With WC, we obtain for Li6SbAs (P4/mmm) (1 + 1 superlattice) a hole conductivity effective mass (directional harmonic mean) of 0.308 m_0.
Calculations on tetragonal Sn2ZnBeAs4 (I-4, #82) with HSE12 yield a hole conductivity effective mass (directional harmonic mean) of 0.163 m_0.
Calculations on trigonal PtSnS4 (P-3m1, #164) with LDA yield a hole conductivity effective mass (directional harmonic mean) of 1.180 m_0.
With PBEsol, we obtain for Na3Ag3As2 (R-3m) (remark: doubtful: the gap is so narrow that the bands may be inverted) a hole conductivity effective mass (directional harmonic mean) of 0.232 m_0.
Calculations on triclinic SnSr4Si2GeO12 (P1, #1) with r2SCAN+rVV10 yield a hole conductivity effective mass (directional harmonic mean) of 3.228 m_0 and an enthalpy of mixing ΔH_mix from the P21 end members Sr2SiGeO6 and Sr2SnSiO6 of 3.394 meV atom⁻¹.
Calculations on tetragonal AlAuSe2 (I-42d, #122) with TASK yield a hole conductivity effective mass (directional harmonic mean) of 0.479 m_0.
With v2-sregTM, we obtain for NaLi2TaO4 (C2/m) (remark: doubtful) a hole conductivity effective mass (directional harmonic mean) of 1.247 m_0.
Calculations on tetragonal Mg4SiGeO8 (I-4, #82) with r2SCAN+D3(BJ)-ATM (remark: doubtful) yield a hole conductivity effective mass (directional harmonic mean) of 6.041 m_0.
With OFR2, we obtain for triclinic AuSbS2 (P-1, #2) a hole conductivity effective mass (directional harmonic mean) of 0.447 m_0.
Calculations on Ga3Al2P3Sb2 (Imm2) with r2SCAN yield a hole conductivity effective mass (directional harmonic mean) of 0.263 m_0.
With HLE17, we obtain for rhombohedral Pb2ScNaO6 (R3, #146) (remark: doubtful) a hole conductivity effective mass (directional harmonic mean) of 4.339 m_0.
Calculations on triclinic BiTlNa2I4Br2 (P1, #1) with PBEsol yield a hole conductivity effective mass (directional harmonic mean) of 0.785 m_0, a VRH shear modulus G of 4.38 GPa, a Hill Young's modulus E_H of 11.90 GPa, a maximum phonon frequency at Γ (simulation cell) of 151.6 cm^-1, an enthalpy of mixing ΔH_mix from the R3 end members Na2TlBiI6 and Na2TlBiBr6 of 6.212 meV atom⁻¹ and a VRH Poisson's ratio of 0.359.
Calculations on rhombohedral Ge7S3Se4 (R3m, #160) with optPBE-vdW yield a hole conductivity effective mass (directional harmonic mean) of 0.187 m_0.
With PBEsol, we obtain for orthorhombic ordered Ba0.5Sr0.5O2 (Pmmn, #59) ((2,2) superlattice) a hole conductivity effective mass (directional harmonic mean) of 0.994 m_0.
Calculations on Ca4Zn2SbAsBi2 (Cm) with r2SCAN+D3(BJ)-ATM yield a hole conductivity effective mass (directional harmonic mean) of 0.184 m_0.
With LDA, we obtain for monoclinic ScGe2SbSe2S3 (Cm, #8) (remark: doubtful) a hole conductivity effective mass (directional harmonic mean) of 0.214 m_0.
Calculations on Mg3Zn2STe4 (Cm) with r2SCAN yield a hole conductivity effective mass (directional harmonic mean) of 0.407 m_0.
Calculations on tetragonal InNi2Ti2Sb (I-42d, #122) with WC yield a hole conductivity effective mass (directional harmonic mean) of 1.004 m_0.
Calculations on CsAlC2S3O3 (P1) with PBEsol (remark: doubtful) yield a hole conductivity effective mass (directional harmonic mean) of 1.158 m_0.
Calculations on hexagonal ZnCdNa2P2 (P-6m2, #187) with r2SCAN (remark: doubtful) yield a hole conductivity effective mass (directional harmonic mean) of 0.187 m_0.
With PBEsol, we obtain for monoclinic Bi2ScS4Br (C2/m, #12) (remark: doubtful: it relaxed to a cell whose proportions differ from the given one's by over 8%) a hole conductivity effective mass (directional harmonic mean) of 0.863 m_0, a VRH shear modulus G of 27.25 GPa, a Hill Young's modulus E_H of 67.82 GPa, a VRH Poisson's ratio of 0.244 and a longitudinal acoustic velocity (polycrystalline average) of 3.648 km s⁻¹.
Calculations on rhombohedral SrTeO4 (R-3m, #166) with PBEsol+U (remark: doubtful) yield a hole conductivity effective mass (directional harmonic mean) of 2.425 m_0.
With rMS-RPBEl, we obtain for tetragonal Cs2N3I (P4/mbm, #127) (remark: doubtful) a hole conductivity effective mass (directional harmonic mean) of 6.118 m_0.
Calculations on rhombohedral AlZnSbTe (R3m, #160) with LDA yield a hole conductivity effective mass (directional harmonic mean) of 0.185 m_0.
With rVV10, we obtain for rhombohedral Ir4SeS3F4 (R3m, #160) a hole conductivity effective mass (directional harmonic mean) of 0.955 m_0, a VRH shear modulus G of 24.72 GPa, a Hill Young's modulus E_H of 64.83 GPa, a C11 of 168.6 GPa, a C12 of 59.69 GPa and a C13 of 27.46 GPa.
With r2SCAN+D3(BJ)-ATM, we obtain for tetragonal Sn2CdCaP4 (I-4, #82) a hole conductivity effective mass (directional harmonic mean) of 0.331 m_0.
Calculations on tetragonal CdSr2O2ClBr (I4mm, #107) with PBEsol+D3 yield a hole conductivity effective mass (directional harmonic mean) of 0.604 m_0.
With PBEsol, we obtain for Zn4GeSe5 (I4) a hole conductivity effective mass (directional harmonic mean) of 0.484 m_0, a VRH shear modulus G of 31.41 GPa, a Hill Young's modulus E_H of 81.05 GPa, a C11 of 137.3 GPa and a C12 of 55.02 GPa.
Calculations on Fr2Na3I3Cl2 (Cm) with r2SCAN (remark: doubtful) yield a hole conductivity effective mass (directional harmonic mean) of 2.059 m_0.
Calculations on orthorhombic CdLi2SiSe2Te2 (Fmm2, #42) with MGGAC (remark: doubtful) yield a hole conductivity effective mass (directional harmonic mean) of 0.776 m_0.
Calculations on LuRhH6 (R-3m) with PBEsol+SOC yield a hole conductivity effective mass (directional harmonic mean) of 0.200 m_0.
Calculations on BaSrSnO4 (Cmcm) with TASK (remark: doubtful) yield a hole conductivity effective mass (directional harmonic mean) of 1.584 m_0.